Compound & Symmetry & Theory & Average Drude plasma frequency [eV] \\
\hline
Sc₃Rh₄Cu & P4/mmm, No. 123 & r2SCAN, from the Fermi surface & 4.56 \\